DFT results

Pt4 V1 (space group I4/m) / OFR2 / density of states N(E) averaged over approximately EF ± 0.2 eV: 1.204 states/eV per atom
Ba2Ag6As5 (space group I4/mmm), neutral Ba vacancy, 26-atom cell / OFR2 / density of states N(E) averaged over approximately EF ± 0.4 eV: 0.301 states/eV per atom
Ir1 Nb1 Ti1 V1, (110) surface slab, ~13 Å thick, outermost Ir replaced by Co / DFT-r2SCAN / computed energy band gap: 0.00 eV
Mo2RhNi (space group Pmmm) / r²SCAN+rVV10 / density of states N(E) averaged over approximately EF ± 0.2 eV: 0.727 states/eV per atom / average band velocity magnitude at EF: 3.649 10⁵ m/s